1. ordered LaPdPtGa₁.₅Al₁.₅ (space group P-3m1, no. 164): GGA-PBEsol density of electronic states g(E) within roughly 0.4 eV on either side of the Fermi level 0.425 states/eV per atom, La₂Pd₄Ga₃Al₃–La₂Pt₄Ga₃Al₃ mixing energy (P6/mmm endmembers as reference) -4.917 meV/atom
2. ordered W₀.₂Mo₀.₈ (space group C2/m, no. 12): PW91 density of electronic states g(E) within roughly 0.4 eV on either side of the Fermi level 0.635 states/eV per atom
3. ordered W₀.₇₅Mo₀.₂₅Ge₀.₇₅Si₁.₂₅ (space group Cm, no. 8), substitutional Zn on the Ge site (next to 1 Ge, 4 Si and 5 W), dopant: Zn, 16.7%: LAK density of electronic states g(E) within roughly 0.4 eV on either side of the Fermi level 0.235 states/eV per atom
4. VTiBe₄ (space group F-43m, no. 216), substitutional Zr on the Ti site, dopant: Zr, 25%: GGA-PBEsol density of electronic states g(E) within roughly 0.4 eV on either side of the Fermi level 0.626 states/eV per atom, spin polarization ratio near the Fermi energy -32.63 %, net spin magnetization integrated over the cell 8.972 Bohr magnetons, maximum spin magnetic moment on a single atom 1.339 Bohr magnetons
5. VTi₂CN₂ (space group P3m1, no. 156): r²SCAN density of electronic states g(E) within roughly 0.4 eV on either side of the Fermi level 0.433 states/eV per atom
6. TaNbC2 (space group R-3m), neutral C interstitial, 28-atom cell: GGA-PBEsol density of electronic states g(E) within roughly 0.4 eV on either side of the Fermi level 0.326 states/eV per atom
7. lautite (CuAsS): GGA-PBE density of electronic states g(E) within roughly 0.4 eV on either side of the Fermi level 0.103 states/eV per atom
8. Rh₃LaB₂ (space group P6/mmm, no. 191): WC density of electronic states g(E) within roughly 0.4 eV on either side of the Fermi level 0.453 states/eV per atom
9. Ti₃TaC₄ (space group C2/m, no. 12): rev-vdW-DF2 density of electronic states g(E) within roughly 0.4 eV on either side of the Fermi level 0.230 states/eV per atom
10. Ti₅CN₄ (space group I4/m, no. 87): GGA-PBE density of electronic states g(E) within roughly 0.4 eV on either side of the Fermi level 0.384 states/eV per atom
11. WNbSe₂S₂ (space group Pm, no. 6): GGA-PBEsol (remark: doubtful) density of electronic states g(E) within roughly 0.4 eV on either side of the Fermi level 0.455 states/eV per atom
12. ZrHfCN (space group P3m1, no. 156): optB88-vdW density of electronic states g(E) within roughly 0.4 eV on either side of the Fermi level 0.313 states/eV per atom
13. ZrTiSi4 (space group Amm2): rev-vdW-DF2 density of electronic states g(E) within roughly 0.4 eV on either side of the Fermi level 0.275 states/eV per atom
14. ordered Ba₀.₅Sr₀.₅PtSb₃ (space group C2, no. 5), neutral Pt vacancy (site 1 of 2), 30-atom simulation cell: GGA-PBEsol density of electronic states g(E) within roughly 0.4 eV on either side of the Fermi level 0.452 states/eV per atom
15. Sn₃CuAu₂ (space group R-3c, no. 167): GGA-PBE density of electronic states g(E) within roughly 0.4 eV on either side of the Fermi level 0.342 states/eV per atom
16. ordered W₀.₂₅Mo₀.₇₅N (space group P-3m1, no. 164), neutral Mo on the W site, 32-atom simulation cell: GGA-PBE density of electronic states g(E) within roughly 0.4 eV on either side of the Fermi level 0.418 states/eV per atom
17. VMoS₄ (space group P-6m2, no. 187): GGA-PBEsol density of electronic states g(E) within roughly 0.4 eV on either side of the Fermi level 0.348 states/eV per atom, spin polarization ratio near the Fermi energy -12.19 %, maximum spin magnetic moment on a single atom 0.431 Bohr magnetons
18. W₃NbS₇Se (space group P3m1, no. 156), neutral S vacancy (site 7 of 7), 36-atom simulation cell: r²SCAN (remark: doubtful: the average over energy may be far from the value at the Fermi level itself, and can even change the other way) density of electronic states g(E) within roughly 0.4 eV on either side of the Fermi level 0.172 states/eV per atom
19. PbMgCa₂Ge₂ (space group P-4m2, no. 115): LDA density of electronic states g(E) within roughly 0.4 eV on either side of the Fermi level 0.407 states/eV per atom
20. ordered HfVS₁.₅Se₂.₅, two-dimensional structure: GGA-PBEsol density of electronic states g(E) within roughly 0.4 eV on either side of the Fermi level 0.421 states/eV per atom, spin polarization ratio near the Fermi energy 31.39 %, maximum spin magnetic moment on a single atom 0.953 Bohr magnetons
21. MnFeTa2O8 (space group Cm): GGA-PBE (remark: doubtful) density of electronic states g(E) within roughly 0.4 eV on either side of the Fermi level 0.262 states/eV per atom, spin polarization ratio near the Fermi energy -22.49 %
22. ordered W₀.₂₅Mo₀.₇₅ (space group R-3m, no. 166), neutral Mo on the W site, 32-atom simulation cell: r²SCAN density of electronic states g(E) within roughly 0.4 eV on either side of the Fermi level 0.556 states/eV per atom
23. ZnCuS₂ (space group P3m1, no. 156), substitutional P on the S site (next to 1 Cu and 3 Zn), 25% P doping, +2% biaxial strain in the (0001) plane: r²SCAN density of electronic states g(E) within roughly 0.4 eV on either side of the Fermi level 0.657 states/eV per atom
24. CrTi₃N₄ (space group P4/mmm, no. 123), neutral Cr on the Ti site (site 2 of 2), 32-atom simulation cell: LDA density of electronic states g(E) within roughly 0.4 eV on either side of the Fermi level 0.480 states/eV per atom, spin polarization ratio near the Fermi energy -1.69 %, net spin magnetization integrated over the cell 1.566 Bohr magnetons, maximum spin magnetic moment on a single atom 2.235 Bohr magnetons
25. ReSnS₄ (space group P-6m2, no. 187), substitutional Cl on the S site (next to 3 Re), 1-in-16 replacement: LDA density of electronic states g(E) within roughly 0.4 eV on either side of the Fermi level 0.476 states/eV per atom
26. Ti3Pd5 (space group P4/mmm): GGA-PBE density of electronic states g(E) within roughly 0.4 eV on either side of the Fermi level 0.764 states/eV per atom
27. TaHf₃Se₇Te (space group P3m1, no. 156), neutral Ta self-interstitial, 36-atom simulation cell: r²SCAN density of electronic states g(E) within roughly 0.4 eV on either side of the Fermi level 0.392 states/eV per atom
28. In₄LaCa₃ (space group I-4m2, no. 119): GGA-PBEsol density of electronic states g(E) within roughly 0.4 eV on either side of the Fermi level 0.561 states/eV per atom, CaIn–LaIn mixing energy (I4/mmm endmembers as reference) -1.836 meV/atom
29. NiCoSi₄ (space group R-3m, no. 166), neutral Co self-interstitial, 24-atom simulation cell: TPSS density of electronic states g(E) within roughly 0.4 eV on either side of the Fermi level 0.212 states/eV per atom
30. L12 TiZn3 (space group Pm-3m), Zr substituting for Ti, 12.5% Zr: LDA density of electronic states g(E) within roughly 0.4 eV on either side of the Fermi level 0.710 states/eV per atom
31. ordered Zr₀.₅Ti₀.₅AlSb (space group F222, no. 22), neutral Zr vacancy, 36-atom simulation cell: r²SCAN density of electronic states g(E) within roughly 0.4 eV on either side of the Fermi level 0.489 states/eV per atom
32. Al₈RuTaTi₂ (space group Amm2, no. 38), neutral Al vacancy (next to 6 Al, 2 Ru, 1 Ta and 3 Ti), 36-atom simulation cell: r²SCAN density of electronic states g(E) within roughly 0.4 eV on either side of the Fermi level 0.471 states/eV per atom